Mg2Sc2Si2O (#139) | PBEsol | energy of formation: -1.10 eV per atom
Bi2O2Te (#139) | r2SCAN | energy of formation: -0.95 eV per atom
CuInSn (#46) | r2SCAN+rVV10 | energy of formation: 0.03 eV per atom
LiRhSe2 (#164) | PET-OMat-S (machine-learned potential) | energy of formation: -0.74 eV per atom
YRh2Sn (#139) | r2SCAN-L | energy of formation: -0.77 eV per atom
In4AlNSb4 (#160) | PET-OMat-S (machine-learned potential) | energy of formation: 0.11 eV per atom
Cs2TaSI5 (#107) | optB88-vdW | energy of formation: -1.45 eV per atom
ordered ZrAgGa0.5Al0.5 (#187) | MACE-MPA-0 (machine-learned potential) | energy of formation: -0.31 eV per atom
LaCu2Ga3 (#191) | BLYP | energy of formation: -0.33 eV per atom
BaMo2O4 (#63) | r2SCAN+D3(BJ) | energy of formation: -2.06 eV per atom
TiZnIn2 (#123) | mBEEF (remark: doubtful: it includes the strain energy of another functional's geometry) | energy of formation: -0.19 eV per atom
Na3AsSe4 (I-43m) | HSE06 | energy of formation: -0.80 eV per atom
CdHg2BeS4 (#8) | MACE-MPA-0 (machine-learned potential) | energy of formation: -0.43 eV per atom
VWRhPd (Pmmm) | PBEsol | energy of formation: -0.18 eV per atom
Rb2LiAlF6 (#164) | mBEEF | energy of formation: -3.44 eV per atom
ordered In0.5Ga0.5At3 (#5) | HSE06+D3(BJ) | energy of formation: -0.64 eV per atom